## L10 FeNi(110) surface (space group P4/mmm, tetragonal), film thickness 10.5 Å
MACE-MPA-0 (machine-learned potential) results
surface energy σ: 2.58 J/m²

## monoclinic C7Ge2Si3 (space group Cm, monoclinic)
PBEsol results
density of states within about 0.4 eV of the Fermi energy: 0.128 states/eV per atom

## Ga6S3SeTe2, 2D sheet
rSCAN results
remark: doubtful: it includes the strain energy of another functional's geometry
enthalpy of mixing from the two-dimensional end members Ga3TeSe2 and Ga3TeS2 of the same structure type: 0.842 meV atom⁻¹

## monoclinic ordered Ga0.25Al0.75Sb0.5As0.5 (space group Pm, monoclinic)
PET-MAD-S 1.6 (machine-learned potential) results
bulk modulus: 59 GPa

## GaAl2Sb3 (space group P3m1), neutral Sb-on-Al antisite (site 4 of 4), 36-atom cell
r2SCAN results
mean radial shift ⟨Δr⟩ of the defect's first neighbours (negative if inward): 0.265 Å
max. displacement of host atoms: 0.314 Å

## orthorhombic GeN4Si2 (space group Imma, orthorhombic), neutral Ge antisite on the Si site (4-fold site), 28 atoms/cell
HSE06@PBE results
computed max. energy gap near EF: 3.333 eV
computed occupied-unoccupied gap: 3.333 eV

## orthorhombic NNaO2 (space group Imm2, orthorhombic)
PBEsol results
static k value: 5.0
observed: static permittivity = 8 (single crystal, 300 K, largest value)

## orthorhombic Ba2Ca2O8RuTi (space group Amm2, orthorhombic)
SevenNet-l3i5 (machine-learned potential) results
remark: doubtful: the cell and its end members may not have kept one structure
energy relative to the composition-weighted average of BaCaRuO4 and BaCaTiO4 in their I4mm forms: -4.658 meV atom⁻¹

## Si3P4 (space group I-43d)
PBE+D3 results
density of states within about 0.4 eV of the Fermi energy: 0.254 states/eV per atom

## cubic ordered In0.5Ga0.5 (space group Pm-3m, cubic), neutral vacancy on the Ga sublattice, 32 atoms/cell
PBEsol results
mean radial shift ⟨Δr⟩ of the defect's first neighbours (negative if inward): -0.115 Å
max. displacement of host atoms: 0.115 Å

## tetragonal NiCo2S4 (nickel cobalt sulfide) (space group I41/amd, tetragonal), neutral S antisite on the Ni site, 28 atoms/cell
PBEsol results
density of states within about 0.4 eV of the Fermi energy: 0.538 states/eV per atom

## monoclinic ordered Sn0.5Ge0.5SSe (space group Cm, monoclinic), 2D sheet, layer count 1
PBE+D3(BJ) results
VBM depth below vacuum: 5.84 eV

## monoclinic Bi2InSbTe6 (space group Cm, monoclinic), 2D sheet, layer count 1
r2SCAN+D3(BJ) results
mean nearest-neighbor separation: 2.996 Å
thickness between the outermost atoms: 7.435 Å
unit cell dimension a: 4.318 Å
lattice parameter b: 7.482 Å

## tetragonal rutile O2V(001) surface, film thickness 5.6 Å
LDA results
E_vac − EF: 4.91 eV
observed: O2V (P21/c): work function = 4.81 eV

## monoclinic ordered Al0.5Ga0.5As(010) surface (space group Cm, monoclinic), film thickness 9.9 Å
LDA results
VBM depth below vacuum: 5.48 eV

## B2 MnV(110) surface, film thickness 10.2 Å
PBE results
remark: doubtful
density of states within about 0.2 eV of the Fermi energy: 0.919 states/eV per atom